- SrLaPd10 in Pmmm: DFT-r2SCAN Fermi-level density of states 0.92 per eV per atom
- BiSiSe3 in R-3: r²SCAN shifted to the HSE06 gap with spin–orbit coupling n(E ⊥ c) at 589 nm 4.31, n (E ∥ c, λ = 589 nm) 3.90